{"compound": "Pd8 Sb1 Se2(110)", "space_group": "No. 12", "system": "7.7 Å slab", "method": "HSE06", "remark": "doubtful: it includes the strain energy of another functional's geometry", "surface energy [J/m²]": 0.86}